When the hydrogen–titanium complex (H$_\text{i}$–Ti$_\text{Mg}$) in MgO (charge 0, spin 1/2, about Cs symmetry, nucleus: O with 5 Mg at 2.11 to 2.12 Å and 1 Ti at 2.18 Å, 2.18 Å from the atom with the most spin) is calculated with HSE06, the isotropic ¹⁷O hyperfine coupling a is 1.60 MHz, the axial ¹⁷O hyperfine coupling b (A∥ = a + 2b) is -2.41 MHz, the quadrupole coupling eQVzz/h of ¹⁷O is -0.67 MHz, the field-gradient asymmetry η is 0.53, the net spin on the atom (in its Voronoi cell) is 0.019 electrons and the net p spin on the atom (in its PAW sphere) is 0.004 electrons.